DFT results

[Y(C₂HO₄)(H₂O)₆]2+ in water, square antiprismatic, singlet, ligand bound by 2 carboxyl O, protonated at carboxyl O; ligand, in any protonation state: oxalate / B3LYP-D4/C-PCM with no outer waters / d_min(Y–O_carboxyl) 2.336 angstrom / longest Y–O(carboxyl) bond length 2.467 angstrom / shortest Y–OH2 bond length 2.383 angstrom / max. yttrium–water bond length r(Y–Ow) 2.412 angstrom